DFT results

1. CuAu-I-type MnPd: r²SCAN+SOC theoretical band gap 0.00 eV
2. Ba2ZnF6 (space group P-3m1), uniaxially strained by +1.5% along [0001], zero transverse strain: WC theoretical band gap 5.68 eV
3. chlorine (space group P2_1/c): r²SCAN+D3(BJ) theoretical band gap 2.47 eV
4. Sn3S2BrCl (space group Cm): DFT-LDA theoretical band gap 0.60 eV